Calculated properties

LaLuTa2S8 (Cm); PBE; hole effective mass (harmonic mean over directions) 2.168 m_e